First-principles data

InGaZnO4 (amorphous, low density, 5.24 g/cm³), O atom (neighbours Ga at 1.86 Å (which has 3 O), Zn at 1.99 Å (4 O), In at 2.09 Å (5 O); 2.78 Å from the defect) at an O vacancy (charge 0; the missing O was bonded to 2 Ga and 1 Zn; nearest metals Ga at 1.3 Å, Ga at 1.5 Å, Zn at 3.1 Å, Ga at 3.9 Å and In at 3.9 Å), 1 eV broadening, energy scale calibrated to ZnO's measured peak by LAK with a full core hole on r²SCAN geometries (remark: not checked against measurements; a learned potential made the glass) => X-ray absorption cross-section σ at O K-edge peak 1 of 2 1.03 Mb, O K-edge absorption cross section at the 2nd of 2 peaks 0.64 Mb